First-principles data

Q: What does PET-MAD-S 1.6+D3(BJ) (machine-learned potential) give for monoclinic BiSbSeSTe [Cm]?
A: The energy of mixing from BiSbSe2Te and BiSbS2Te in the R3m structure is 8.558 meV/atom.